Calculated properties

Compound; Case; Theory; Shortest bond from adsorbate O to surface Rh [Å]; C-H bond length within the adsorbate [Å]; C-O bond length within the adsorbate [Å]
CH3O adsorbed on Rh(111) precovered with hexafluoroacetylacetonate at 1.3 per nm²; 1.57 nm² cell, hfac: hexafluoroacetylacetonate; rev-vdW-DF2; 2.12; 1.10; 1.44